Calculated properties

C15 HfZn<sub>2</sub> (Fd-3m, cubic), Nb substituting for Hf (NbHf), 1 out of 8 | BLYP (remark: doubtful: it includes the strain energy of another functional's geometry) | substitution energy E<sub>sub</sub> 0.26 eV
TiRuTe (F-43m, cubic), Se substituting for Te (SeTe), 1 out of 8 | r2SCAN | substitution energy E<sub>sub</sub> 0.23 eV
Ca<sub>2</sub>Cu<sub>6</sub>P<sub>5</sub> (Fmmm, orthorhombic), Hf substituting for Ca (HfCa), 1 out of 4 | PBEsol (remark: doubtful: it relaxed to a cell whose proportions differ from the given one's by over 8%) | substitution energy E<sub>sub</sub> 2.03 eV
CdSn<sub>5</sub>O<sub>6</sub> (Pmm2, orthorhombic), S substituting for O (SO) (site 1 of 4), 1 out of 12 | r²SCAN+D3(BJ) | substitution energy E<sub>sub</sub> 2.33 eV
HfSnSe<sub>4</sub> (P-3m1, trigonal), Sb substituting for Sn (SbSn), 1 out of 4 | SevenNet-l3i5+D3(BJ) (machine-learned potential) | substitution energy E<sub>sub</sub> 0.65 eV
rock-salt TiC (Fm-3m), Ta substituting for Ti, 1 in 16 | PBE (remark: doubtful: it includes the strain energy of another functional's geometry) | substitution energy E<sub>sub</sub> -0.05 eV
ordered HfSnS<sub>1.5</sub>Se<sub>2.5</sub> (Pm, monoclinic), Bi substituting for Se (BiSe) (site 2 of 5), 1 out of 10 | PBEsol (remark: doubtful: it includes the strain energy of another functional's geometry) | substitution energy E<sub>sub</sub> 1.06 eV
LaCo<sub>2</sub>Ge<sub>2</sub> (I4/mmm, tetragonal), Gd substituting for La (GdLa), 1 out of 5 | SevenNet-l3i5 (machine-learned potential) | substitution energy E<sub>sub</sub> -0.05 eV